tetragonal HfNbC2 (hafnium niobium carbide) (P4/mmm, no. 123) (biaxial ε∥ = +0.8%, (100) plane) was studied in PET-MAD-S 1.6 (machine-learned potential), where its strain energy per atom equals 2.555 meV atom⁻¹ and its half-trace of the in-plane stress tensor (compression negative) equals 4.277 GPa.